Computed values

formula; case; theory; remark; initial-state chemical shift of the Ga 1s binding energy from its mean in the defect-free film [eV]; initial-state Ga 1s core-level binding energy shift relative to the same atom in the defect-free structure [eV]
amorphous Ga2O3; "Ga atom (neighbours O at 1.84, 1.88 and 1.98 Å; H at 1.61 and 1.78 Å; nearest metal Ga at 3.06 Å; 1.58 Å from the defect) at an O vacancy holding two H (charge 0; as two H on metals; the missing O was bonded to 3 Ga; nearest metals Ga at 1.6 Å, Ga at 2.0 Å, Ga at 2.1 Å, Ga at 3.0 Å and Ga at 3.6 Å)"; r2SCAN; "not checked against measurements; a learned potential made the glass; with the core hole its sign may differ"; 0.15; 0.26
amorphous GaZnO_x (Ga/Zn = 5/1); "Ga atom (bonded to 5 O; 3.61 Å from the defect) at an O vacancy holding one H (charge -1; as H on metal; the missing O was bonded to 2 Ga and 2 Zn; nearest metals Zn at 1.6 Å, Ga at 1.8 Å, Ga at 2.1 Å, Zn at 2.2 Å and Ga at 3.2 Å)"; r2SCAN; "not checked against measurements; a learned potential made the glass; metals trap two of the electrons; without the cell's charged background, about 0.2 eV higher per unit of positive charge; with the core hole its sign may differ"; -0.50; -0.11
amorphous InGaO_x (In/Ga = 1/5); "Ga atom (neighbours O at 1.83, 1.86, 1.91 and 1.93 Å; nearest metal Ga at 2.72 Å; 2.26 Å from the defect) at an O vacancy (charge +2; the missing O was bonded to 3 Ga; nearest metals Ga at 1.8 Å, Ga at 2.3 Å, Ga at 2.4 Å, Ga at 2.5 Å and In at 3.5 Å)"; r2SCAN; "not checked against measurements; a learned potential made the glass; without the cell's charged background, about 0.2 eV higher per unit of positive charge; with the core hole its sign may differ"; 1.02; 0.78